{"compound": "rhombohedral LiYS₂", "space_group": "R3̄m", "method": "HSE06", "calculated band gap [eV]": 2.9}
{"compound": "cubic thallium tetrathiophosphate", "space_group": "I4̄3m", "system": "start: r²SCAN", "method": "GW (G0W0 from r²SCAN)", "calculated band gap [eV]": 2.9, "experiment": "Tl3PS4 (Pnma): band gap = 2.2 eV (from P K emission and absorption edges, error 0.3 eV, X-ray emission and absorption)"}
{"compound": "monoclinic ordered Sr₀.₅Ca₀.₅O₂", "space_group": "P2/c", "method": "HSE06", "calculated band gap [eV]": 5.2}
{"compound": "trigonal Rb₃(CN)₂Br", "space_group": "P3̄m1", "method": "HSE06", "calculated band gap [eV]": 6.5}
{"compound": "wolframite indium niobate", "method": "DD-r²SCANH with spin-orbit coupling", "calculated band gap [eV]": 5.5}
{"compound": "tetragonal FLiBe", "space_group": "I4/m", "method": "r²SCAN+rVV10", "calculated band gap [eV]": 8.0}
{"compound": "cubic K₂TiTeO₆", "space_group": "Fm3̄m", "method": "r2SCAN", "calculated band gap [eV]": 2.0}
{"compound": "monoclinic Sc₂O₂(OH)F", "space_group": "Pm", "method": "GW (G0W0 from r²SCAN)", "calculated band gap [eV]": 7.3}
{"compound": "orthorhombic strontium hafnium sulfide", "space_group": "Pnma", "method": "an optimally tuned hybrid with spin-orbit coupling", "calculated band gap [eV]": 1.9}
{"compound": "orthorhombic ordered Ga₀.₅Al₀.₅N", "space_group": "Pmm2", "method": "HSE06", "calculated band gap [eV]": 3.9}
{"compound": "monoclinic Ca₃Ga₂N₄", "space_group": "C2/c", "method": "G0W0 with spin-orbit coupling", "calculated band gap [eV]": 3.5}
{"compound": "tetragonal ZnAl₂SnAs₄", "space_group": "I4̄", "method": "HSE06", "calculated band gap [eV]": 1.5}
{"compound": "tetragonal LiBiSe₂", "space_group": "I4₁/amd", "method": "HSE06", "calculated band gap [eV]": 0.8}
{"compound": "rhombohedral Y₂MgCBr₄", "space_group": "R3̄m", "method": "r²SCAN+rVV10", "calculated band gap [eV]": 1.2}
{"compound": "KBaCoF6", "space_group": "F-43m", "method": "r²SCAN+U", "calculated band gap [eV]": 3.9}
{"compound": "trigonal platinum disulfide", "space_group": "P3̄m1", "method": "HSE06+D3", "calculated band gap [eV]": 0.7, "experiment": "band gap = 0.95 eV"}